intermetallic Pd12Ag3Cu [P4/mmm, #123], neutral silver-site vacancy (site 1 of 2), vs. pure elements, 32 atoms/cell; N12 (remark: doubtful: it includes the strain energy of another functional's geometry); energy of formation 1.8 eV
SrPdSb [P63/mmc], Au substituting for Pd, 1 in 12; PBEsol; D(E) averaged from about 0.4 eV below to about 0.4 eV above EF 0.559 states/eV per atom
In5Ga3TeSe7 [Pm, #6], arsenic-for-selenium substitution (site 1 of 7), 3.57% As doping; r2SCAN+D3(BJ); lattice constant a 6.909 angstrom; b-axis lattice constant 3.963 angstrom; c-axis length 16.58 angstrom; average distance from the dopant site to its 3 nearest neighbors 2.578 angstrom; volume change per atom -0.568 %
Ag4CdGe2S7 [Cc, #9], tin-for-germanium substitution (site 2 of 2), 1/4 substitution; r2SCAN+SOC (remark: doubtful: it includes the strain energy of another functional's geometry); energy of substitution -0.1 eV
intermetallic Fe5Ir [Cmmm, #65]; SevenNet-0 (machine-learned potential); formation enthalpy -0.2 eV/atom
titanium antimonide (Ti3Sb) [I4/mmm, #139], neutral oxygen interstitial defect, Ti-rich limit, 36-atom supercell; HSE06 (remark: doubtful: it includes the strain energy of another functional's geometry); energy of formation -4.8 eV
LaN2 [I4/mmm], C substituting for N, 6.25% C; PBEsol+D3(BJ); D(E) averaged from about 0.4 eV below to about 0.4 eV above EF 0.560 states/eV per atom
intermetallic MoAl4 [Cm, #8], zinc-for-aluminum substitution (site 1 of 7), 1/24 substitution; r2SCAN+SOC (remark: doubtful: it includes the strain energy of another functional's geometry); energy of substitution 1.0 eV
intermetallic Sc3Ir2Ni [P-3m1, #164], palladium-for-iridium substitution (site 2 of 3), 1/12 substitution; r²SCAN; D(E) averaged from about 0.4 eV below to about 0.4 eV above EF 0.487 states/eV per atom
Ga6AlAs4Sb3 [P1, #1], tin-for-arsenic substitution (site 2 of 4), 1/8 substitution; r²SCAN; lattice constant a 4.146 angstrom; b-axis lattice constant 7.233 angstrom; c-axis length 12.59 angstrom; average distance from the dopant site to its 4 nearest neighbors 2.601 angstrom; volume change per atom 1.728 %
hafnium titanium gallium silicide (HfTiGaSi2) [Cm, #8]; PBEsol+DMFT; computed band-gap energy 0.0 eV
intermetallic MgIrCu2 [P4/mmm, #123]; MS1; D(E) averaged from about 0.4 eV below to about 0.4 eV above EF 0.488 states/eV per atom
intermetallic Ca3Zn8In3 [C2/m, #12], cadmium-for-indium substitution (8-fold site), 1/6 substitution; optB86b-vdW (remark: doubtful: it includes the strain energy of another functional's geometry); energy of substitution 0.0 eV
Zr3Ta2Ge3 [P63/mcm], neutral Zr vacancy, 32-atom cell, from the pure elements; HSE06 (remark: doubtful: it includes the strain energy of another functional's geometry); energy of formation 3.3 eV
zirconium molybdenum nitride (Zr3MoN6) [Cmc2_1, #36]; r²SCAN (remark: doubtful); directional harmonic mean hole mass ⟨1/mh*⟩⁻¹ 1.791 m_e
intermetallic TiNi4Cu [F-43m, #216]; PBEsol+DMFT; largest paramagnetic-state d-shell local moment at long times 0.092 μB; maximum equal-time d-shell moment 1.625 μB
intermetallic Zr6AuSn [Pm-3, #200], neutral zirconium-site vacancy, simulation box of 32 atoms; r²SCAN; average outward breathing displacement of the defect's nearest neighbours -0.020 angstrom; maximum host-atom displacement 0.235 angstrom
Sb6S4Te5 [C2/m], sheet, 1 layer; rVV10; cleavage energy Ecl 0.4 J/m2
Cd4FeOTe3Se [P1, #1]; PBEsol; D(E) averaged from about 0.4 eV below to about 0.4 eV above EF 0.343 states/eV per atom; electron spin polarization in an energy window around EF -82.54 %; maximum local spin moment 3.128 μB; energy of mixing ΔE_mix (reference states: Cd4FeOSe4 and Cd4FeOTe4, both in space group I-4) 3.536 meV atom⁻¹
Sr2V2O7, (110) film, about 12 Å thick (on the ordered crystal's own axes), with S for the outermost O; r²SCAN; E_vac − E_VBM 6.7 eV
V18Cu2NiP3 [P3]; r2SCAN+rVV10 (remark: doubtful: it includes the strain energy of another functional's geometry); formation enthalpy -0.4 eV/atom
potassium barium antimonide (KBaSb) [F-43m, #216]; HSE06; CBM effective mass 0.23 m_e
Al6AsSb5 [Cm, #8], neutral antimony on the aluminum site (site 3 of 6), simulation box of 48 atoms; HSE06; computed maximum gap around the Fermi energy 0.656 eV; computed gap between the highest occupied and lowest unoccupied levels 0.547 eV
intermetallic YScRhNi [F-43m, #216], niobium-for-scandium substitution, 1/8 substitution; HSE12s; D(E) averaged from about 0.4 eV below to about 0.4 eV above EF 0.526 states/eV per atom
mercury zinc sulfide (HgZn2S3) [R3m, #160], (11-20)-oriented surface, film thickness 7.8 Å; WC (remark: doubtful: it includes the strain energy of another functional's geometry); E_surf 0.4 J/m2
cesium rubidium telluride (CsRbTe3) [Cmc2_1, #36]; HSE12; computed Eg (direct) 1.643 eV
intermetallic Mg2Sc3Cu [P4/mmm, #123]; r²SCAN; mean atomic volume 21 A^3/atom
AgIrAu10 [P-1]; r²SCAN; D(E) averaged from about 0.4 eV below to about 0.4 eV above EF 0.355 states/eV per atom; polycrystalline shear modulus in the Voigt-Reuss-Hill approximation 26.95 GPa; aggregate Young's modulus Y (VRH) 76.50 GPa; max. Γ phonon freq. (computed cell) 162.3 cm-1; energy of mixing ΔE_mix (reference states: IrAu5 and AgAu5, both in space group C2/m) 14.38 meV atom⁻¹; polycrystalline Poisson's ratio ν (Hill average) 0.419
strontium manganese nickel germanide (SrMnNiGe2) [I-4m2, #119], (100)-oriented surface, film thickness 4.1 Å; HSE12s; magnetic moment per atom 1.0 μ_B/atom
GaAlNAs(100) [Pmn2_1, #31], film thickness 3.5 Å; r²SCAN; electron affinity 3.4 eV
zirconium osmium arsenide (ZrOsAs) [P-62m, #189], (10-10)-oriented surface, film thickness 22.7 Å; PBEsol; D(E) averaged from about 0.2 eV below to about 0.2 eV above EF 0.578 states/eV per atom
Ir2NiCu2Al5 [Amm2], (010) surface, 8.3 Å film; r2SCAN+rVV10; work function Φ 4.9 eV